Simulation summary

r²SCAN+U gives LaCuNb2O7Cl (space group P4/mmm) a volume of 14.7 A^3/atom.